First-principles data

the gas-phase dissociative electron attachment e⁻ + Sn(MeCp)2 → Sn(MeCp) + MeCp⁻; B2GP-PLYP-D3(BJ)//ωB97X-D3(BJ) (remark: not checked against measurements); thermochemical threshold energy at 0 K 1.21 eV
gas-phase dissociative ionization e⁻ + Cr(CO)5(SMe2) → Cr(CO)5⁺ + Me2S + 2 e⁻; B2GP-PLYP-D3(BJ)//ωB97X-D3(BJ) (remark: not checked against measurements; the double hybrid and the other functionals disagree; a ground state's spin is unsure); thermochemical threshold energy at 0 K 10.63 eV